Calculated properties

| Crystal | Symmetry | Case | Functional | Atomic volume [Å3/atom] |
|---|---|---|---|---|
| monoclinic C3N6Y2 | C2/m | under biaxial strain of -1.5% in the (001) plane | PET-OMAD-S (machine-learned potential) | 12.2 |
| tetragonal AgCuHf | I4mm | - | DFT (PBEsol) | 16.3 |
| hexagonal Ni3YZn2 | P6/mmm | - | hybrid DFT (HSE06) | 14.7 |
| orthorhombic Ag3Au3NbS8Ta | C222 | - | DFT (r2SCAN) | 26.9 |
| rhombohedral InZn2 | R-3m | - | DFT (r2SCAN) | 20.5 |
| 1T-HfSe2 | P-3m1 | +1.6% uniaxial strain along [1-100] | r²SCAN+rVV10 | 25.4 |
| SrCaBr2 | R-3m | - | PET-MAD-S 1.6 (machine-learned potential) | 40.6 |
| BaNi2P2 | I4/mmm | - | vdW-DF3-opt1 | 18.0 |